r2SCAN+rVV10 run on (01-12) facet of InF3, ligand transfer F* + Zn(CH3)2 → CH3* + ZnF(CH3), which hands CH3 to a top In atom (originally bonded to 6 F), 1.17 nm² supercell (remark: the saddle may be that of another motion) finished: Bader charge of the reacting F atom at the transition state = -0.77 e, Bader charge of the reacting Zn atom at the transition state = 0.98 e, Bader charge of the reacting C atom at the transition state = -0.51 e